Simulation summary

| compound | symmetry | functional | result |
|---|---|---|---|
| V2MgSe4 | Cm | r2SCAN+rVV10 | density ρ 5.20 g/cm^3; signed distance to the hull of all other phases (positive above) 81 meV/atom; crystal binding energy relative to isolated atoms 4.27 eV/atom; DOS at E_F 0.44 per eV per atom |
| Ti6ThN2 | P1 | r2SCAN | density ρ 6.50 g/cm^3; signed distance to the hull of all other phases (positive above) 47 meV/atom; crystal binding energy relative to isolated atoms 5.77 eV/atom; DOS at E_F 0.66 per eV per atom |
| Ho3Hf5Os8 | Pm-3m | r2SCAN | density ρ 17.03 g/cm^3; signed distance to the hull of all other phases (positive above) 88 meV/atom; DOS at E_F 0.31 per eV per atom |
| Be3ZnCu8O16 | P-4m2 | r2SCAN | density ρ 5.62 g/cm^3; signed distance to the hull of all other phases (positive above) 92 meV/atom; crystal binding energy relative to isolated atoms 4.31 eV/atom |
| MnGeBO5 | Pnnm | r2SCAN+U | density ρ 4.36 g/cm^3; signed distance to the hull of all other phases (positive above) 49 meV/atom |
| Ru7La3 | P321 | r2SCAN | density ρ 9.35 g/cm^3; signed distance to the hull of all other phases (positive above) 61 meV/atom; crystal binding energy relative to isolated atoms 5.67 eV/atom; DOS at E_F 0.71 per eV per atom |
| Hf2GeN4 | Pmma | HSE06 | density ρ 9.48 g/cm^3 |
| IrGdO3 | Imm2 | r2SCAN | density ρ 10.20 g/cm^3; signed distance to the hull of all other phases (positive above) 167 meV/atom; crystal binding energy relative to isolated atoms 6.08 eV/atom; DOS at E_F 0.18 per eV per atom |
| Al3Mn4Ti | R-3m | r2SCAN | density ρ 5.09 g/cm^3; signed distance to the hull of all other phases (positive above) -1 meV/atom; crystal binding energy relative to isolated atoms 3.87 eV/atom; DOS at E_F 0.37 per eV per atom |
| CaAl5P3 | Pm | r2SCAN | density ρ 2.43 g/cm^3; signed distance to the hull of all other phases (positive above) 59 meV/atom; crystal binding energy relative to isolated atoms 3.97 eV/atom; DOS at E_F 0.11 per eV per atom |
| Ir3La5Ba | Pnma | r2SCAN | density ρ 7.42 g/cm^3; signed distance to the hull of all other phases (positive above) 9 meV/atom; crystal binding energy relative to isolated atoms 5.42 eV/atom; DOS at E_F 0.64 per eV per atom |
| Al2N | P63/mmc | r2SCAN | density ρ 3.49 g/cm^3; signed distance to the hull of all other phases (positive above) 310 meV/atom; crystal binding energy relative to isolated atoms 4.77 eV/atom; DOS at E_F 0.19 per eV per atom |
| CmPS3 | P21/c | r2SCAN+rVV10 | density ρ 5.08 g/cm^3; signed distance to the hull of all other phases (positive above) 78 meV/atom; crystal binding energy relative to isolated atoms 4.62 eV/atom |
| SnBi2CaO8 | P2 | r2SCAN | density ρ 7.36 g/cm^3; signed distance to the hull of all other phases (positive above) 64 meV/atom; crystal binding energy relative to isolated atoms 4.26 eV/atom |
| AgMoSbS | R3m | r2SCAN+rVV10 | density ρ 7.55 g/cm^3; crystal binding energy relative to isolated atoms 3.97 eV/atom |
| SnZr2O6 | P42/mnm | r2SCAN+rVV10 | density ρ 5.83 g/cm^3; signed distance to the hull of all other phases (positive above) 75 meV/atom; crystal binding energy relative to isolated atoms 6.72 eV/atom |